compound & space group & system & theory & remark & result & experiment \\
\hline
Gd$_{2}$O$_{3}$ & Ia$\bar{3}$, cubic & chlorine substituting for oxygen, 1 in 24 & r2SCAN+D4 & doubtful: it includes the strain energy of another functional's geometry & substitution energy E$_{sub}$ 3.85 eV & - \\
Zn2HfZrO6 & R3 & - & PBE & doubtful: it includes the strain energy of another functional's geometry & ZnZrO$_{3}$–ZnHfO$_{3}$ mixing energy (R3c endmembers as reference) 0.282 meV per atom & - \\
Ba$_{3}$HfSn$_{2}$O$_{9}$ & P4/mmm, tetragonal & neutral interstitial hydrogen atom, 30-atom cell, from the pure elements & PBE & doubtful: it includes the strain energy of another functional's geometry & formation energy E$_{f}$ 1.66 eV & - \\
HfZrO$_{4}$(010) & P2$_{1}$/m, monoclinic & 5.4 Å film & LDA & - & EA 2.78 eV & - \\
vacancy-ordered double perovskite Cs$_{2}$PbCl$_{6}$(110) & - & 7.6 Å film & MACE-MPA-0+D3(BJ) (machine-learned potential) & - & surface energy σ 0.17 J/m^2 & - \\
Al$_{3}$As$_{2}$Sb(100) & Imm2, orthorhombic & 6.2 Å film & HSE06 & - & computed band gap 0.71 eV & - \\
SnSb$_{2}$Se$_{2}$Te$_{2}$ & R3m, rhombohedral & two-dimensional (2D) nanosheet, 1 layer & LDA & doubtful & E$_{vac}$ − E$_{VBM}$ 5.27 eV & - \\
wurtzite GaAs & P63mc & (11-20) surface, 8.0 Å film & PBEsol & - & EA 3.85 eV & GaAs (F-43m): electron affinity 4.07 eV (300 K) \\
NaLiY$_{2}$Se$_{4}$(010) & C2/m, monoclinic & 6.1 Å film & HSE06@PBE & - & E$_{vac}$ − E$_{VBM}$ 4.96 eV & - \\
LaLuO$_{3}$ & P2$_{1}$/m, monoclinic & - & PBE & - & cell parameter a 5.881 Å; b 3.753 Å; cell length c 6.618 Å; density 8.230 g/cm³; average nearest-neighbor distance ⟨d$_{NN}$⟩ 2.242 Å; ∠(a, c) of the conventional cell 90.90 deg & - \\
NiS & R-3m & Bi substituting for Ni, 1 in 14 & PBE & doubtful & density of states within about 0.4 eV of the Fermi energy 0.674 states/eV per atom & - \\
bcc Fe(110) & Im$\bar{3}$m, cubic & 16.0 Å film & CHGNet 0.3.0 (machine-learned potential) & - & surface energy σ 1.16 J/m^2 & Fe (δ, Im-3m): mean surface energy 2.08 J/m² (polycrystal) \\